Computed values

Q: What does r²SCAN+rVV10 give for S₄TaTl (C2/c)?
A: The mean Bader charge (Tl) is 0.70 e, the mean Bader charge (Ta) is 2.17 e and the mean Bader charge (S) is -0.72 e.

Task: estimate the DFT-r2SCAN result for In₈RhY₂ (P4/mmm).
Answer: mean Bader basin volume (Y) 17.1 Å³, mean Bader basin volume (Rh) 21.4 Å³ and mean Bader basin volume (In) 25.3 Å³

Task: estimate the DFT-r2SCAN result for CuMgY₄ (F-43m).
Answer: volume 27.7 Å³ per atom

Task: estimate the DFT-r2SCAN result for CrNdS₃ (Pnma).
Answer: distance to the next valence band of its spin 0.00 eV